Calculated properties

Au3PdIn2 [P3m1]
functional: optB88-vdW
remark: doubtful: it includes the strain energy of another functional's geometry
E_form: -0.03 eV atom⁻¹

tetragonal PbBi2Ta2O9
functional: LDA
remark: doubtful: it includes the strain energy of another functional's geometry
E_form: -2.45 eV atom⁻¹

ScInO3 [R-3]
functional: MACE-MPA-0 (machine-learned potential)
E_form: -2.61 eV atom⁻¹

Cr3Rh13 [Amm2]
functional: r2SCAN
remark: doubtful
E_form: -0.07 eV atom⁻¹

FePdB2 [Imma]
functional: LDA
remark: doubtful: it includes the strain energy of another functional's geometry
E_form: -0.19 eV atom⁻¹

Ga2AlNAs2 [P-3m1]
functional: r²SCAN+D3(BJ)
remark: doubtful: it includes the strain energy of another functional's geometry
E_form: 0.07 eV atom⁻¹

Mg4N2Se [Cmcm]
functional: PBEsol
E_form: -0.86 eV atom⁻¹

Rb3CrH6 [Fm-3m]
functional: MACE-MPA-0 (machine-learned potential)
E_form: -0.19 eV atom⁻¹